Al3InP4 (space group P-43m, cubic), -0.5% biaxial strain in the (001) plane | SevenNet-l3i5 (machine-learned potential) (remark: without LO-TO splitting) | highest optical phonon frequency at Γ: 395 cm-1
IrNi3 (space group R-3m) | SevenNet-0 (machine-learned potential) | compression modulus: 247 GPa
Li2BiVO6 (space group R3, rhombohedral) | GGA-PBE | conduction-band effective mass: 1.11 m_e
CdCu3SnSiO8 (space group R3m) | GGA-PBEsol | polycrystalline shear modulus in the Voigt-Reuss-Hill approximation: 31.47 GPa | E_VRH: 87.92 GPa | C11: 193.0 GPa | C12: 133.2 GPa | C13: 115.1 GPa | C33: 172.4 GPa
Tl2Ga2Se3Te (space group P3m1, trigonal) | r2SCAN+D3(BJ) | theoretical density: 6.543 g/cm^3 | average nearest-neighbor distance ⟨dNN⟩: 2.613 Å | a-axis length: 4.000 Å | c-axis lattice parameter: 33.44 Å | ⟨d⟩ from the Tl site to its 4 NNs: 2.730 Å
In2BrI (space group Cm, monoclinic), +2% biaxial strain in the (001) plane, other dimensions held | PET-OMAD-S (machine-learned potential) | energy relative to the unstrained structure: 3.336 meV atom⁻¹ | mean biaxial stress (tension positive): 0.761 GPa
InGaNAs (space group R3m, rhombohedral) | GGA-PBEsol | electronic density of states near the Fermi level (within about 0.2 eV): 0.104 states/eV per atom
MnSeO4 (space group Cmcm, orthorhombic) | GGA-PBEsol (remark: not the ground state) | polycrystalline shear modulus in the Voigt-Reuss-Hill approximation: 30.27 GPa | E_VRH: 77.78 GPa | maximum site-projected spin moment: 3.991 μB | Poisson's ratio from the Hill-averaged bulk and shear moduli: 0.285 | polycrystalline longitudinal sound velocity: 4.891 km/s | polycrystalline transverse sound velocity: 2.682 km/s [experimental value: ordered moment 4.76 μB (α, NiSO4 type, for Mn, 5 K, neutron diffraction)]